Q: What does OFR2 give for Sr2Ca2Mg2P2BiSb [Cm]?
A: The conduction-band effective mass is 0.33 mₑ.

Task: estimate the r2SCAN+rVV10 result for Sc9Ni2Pd [Immm].
Answer: electronic density of states near the Fermi level (within about 0.4 eV) 0.961 states/eV per atom and mixing energy relative to Sc₃Ni and Sc₃Pd in the Immm structure 4.512 meV atom⁻¹